Computed values

Crystal, Space group, Functional, Remark, Result
CaP2Pd2, I4/mmm, r²SCAN, -, density 6.28 g/cm3; formation energy ΔE_cp relative to the most competing phases -3 meV atom⁻¹; cohesive energy (E_coh) 4.34 eV/atom; DOS at E_F 0.35 per eV per atom
O4SbSc, P2/c, GW (G0W0 from r2SCAN), -, calculated band gap 5.3 eV
BaPPt, P-6m2, r2SCAN+rVV10, -, magnetic moment per atom 0.0 μB per atom
NiTiS2, P-4m2, r²SCAN, -, magnetic moment per atom 0.0 μB per atom
Li3NbO4, P-1, HSE06, -, calculated min. direct gap 6.07 eV
LiBC, P63/mmc, "r2SCAN+rVV10 with independent particles and HSE06's gap, where absorption reaches 1 per μm", "by direct transitions alone, 0.35 eV above the indirect gap", absorption onset (α = 1 μm⁻¹) 1.95 eV
O5Sr2Ti2, P4/mmm, r²SCAN, -, ΔH_f -3.2 eV/atom
Ca2GaPd2, C2/c, r²SCAN, -, magnetic moment per atom 0.0 μB per atom